Simulation summary

[GLLB-SC] hafnium oxide [Pnma, no. 62], with the lattice vectors of TiO2 (remark: doubtful): hole eff. mass (directional harmonic avg.) = 3.166 m_e
[r2SCAN] WNb2Mo3Co7 [R3m], +1.5% biaxial strain in the (11-20) plane: N(E) within ~0.4 eV of EF = 1.026 states/eV per atom, spin polarisation of the electronic states near the Fermi level = -25.51 %, largest on-site spin moment = 1.911 μ_B
[LDA] MgSc7 [P-6m2, no. 187], -1.2% (0001) biaxial strain: atomic volume = 22.0 Å³/atom
[PBE] CdTe2Zn [P-4m2, no. 115]: atomic volume = 33.0 Å³/atom